{"compound": "Au₈(AsO₄)₇(PO₄)", "space_group": "C2, #5", "method": "HSE06", "formation energy per atom [eV per atom]": -0.79}